Simulation summary

| compound | case | theory | remark | BDE at 0 K [eV] |
|---|---|---|---|---|
| gas-phase dissociation SiCl3(NEtMe) → SiCl2(NEtMe) + Cl | - | CCSD(T)//ωB97X-D3(BJ) | not checked against measurements | 4.74 |
| the gas-phase dissociation CoCp(CO)(thf) → Co(CO)(thf) + Cp | thf: tetrahydrofuran | B2GP-PLYP-D3(BJ)//ωB97X-D3(BJ) | not checked against measurements; a ground state's spin is unsure; spin-contaminated; an electronic state is unsure | 2.93 |
| gas-phase dissociation ZrH(vinyl)3 → Zr(vinyl)3 + H | - | B2GP-PLYP-D3(BJ)//ωB97X-D3(BJ) | not checked against measurements | 2.97 |
| the gas-phase dissociation Mg(OH)(acac) → Mg(acac) + OH | acac: acetylacetonato | r2SCAN-D4//ωB97X-D3(BJ) | not checked against measurements | 4.71 |
| gas-phase dissociation Ti(tBu)(OMe)3 → Ti(OMe)3 + tBu | - | ωB97M-V//ωB97X-D3(BJ) | not checked against measurements | 1.97 |
| gas-phase dissociation Co(CO)2(NO)(SMe2) → Co(CO)2(NO) + Me2S | - | r2SCAN-D4//ωB97X-D3(BJ) | not checked against measurements | 1.39 |
| gas-phase dissociation Mg(NHMe)(NEtMe) → Mg(NHMe) + NEtMe | - | CCSD(T)//ωB97X-D3(BJ) | not checked against measurements | 3.05 |
| the gas-phase dissociation NbF5(PMe3) → NbF4(PMe3) + F | - | B2GP-PLYP-D3(BJ)//ωB97X-D3(BJ) | not checked against measurements | 5.42 |
| gas-phase dissociation Ti(OMe)4(NHMe2) → Ti(OMe)4 + HNMe2 | - | r2SCAN-D4//ωB97X-D3(BJ) | not checked against measurements | 0.60 |
| gas-phase dissociation AlMe2(iPr-amd) → AlMe2 + iPr-amd | iPr-amd: N,N'-diisopropylacetamidinato | PBE0-D3(BJ)//ωB97X-D3(BJ) | not checked against measurements | 5.07 |
| gas-phase dissociation LaCp2Br → LaCpBr + Cp | - | ωB97M-V//ωB97X-D3(BJ) | not checked against measurements | 4.52 |
| gas-phase dissociation Pd(OH)(hfac) → Pd(OH) + hfac | hfac: hexafluoroacetylacetonato | ωB97M-V//ωB97X-D3(BJ) | not checked against measurements | 2.84 |
| gas-phase dissociation GeCl2(OMe2) → GeCl2 + Me2O | - | CCSD(T)//ωB97X-D3(BJ) | not checked against measurements | 0.70 |
| gas-phase dissociation ScCp2(SH) → ScCp2 + SH | - | B2GP-PLYP-D3(BJ)//ωB97X-D3(BJ) | not checked against measurements | 4.01 |
| gas-phase dissociation BMe2(CH2Ph) → BMe(CH2Ph) + CH3 | - | r2SCAN-D4//ωB97X-D3(BJ) | not checked against measurements | 4.09 |
| gas-phase dissociation GaCl2(OiPr) → GaCl2 + OiPr | - | CCSD(T)//ωB97X-D3(BJ) | not checked against measurements | 3.94 |